Calculated properties

Formula & Case & Method & Remark & Ground-state Bader charge of Al [e] & QTAIM charge of Al in the presence of the core hole, including the hole's charge [e] \\
\hline
a-Al$_{2}$O$_{3}$ functionalized with OH at 7.2 groups/nm² & surface Al atom (bonded to 4 O, and to O of the adsorbate; 2.4 Å below the adsorbate-free surface's top heavy atom) beside reacted CO2 (turned into CHO3 (with OH from the slab, on Al)), surface coverage 0.90 nm⁻² & r2SCAN on r2SCAN+rVV10 geometries & one small patch, and a learned potential made the glass; the surface is metastable, as it has a lower form; other products may be lower & 2.51 & 2.96 \\